[DFT-PBEsol] Bi1 Ir4 O12 Y1 (space group #12): mean density of states in a window of roughly ±0.4 eV centred on EF = 0.664 states/eV per atom, near-EF spin polarization = -9.40 %, maximum local spin moment = 0.448 μ_B
[DFT-PBEsol] MoSi2-type Ti2Pd (space group #139), Y-for-Pd substitution, substituted fraction x = 1/9: mean density of states in a window of roughly ±0.4 eV centred on EF = 0.949 states/eV per atom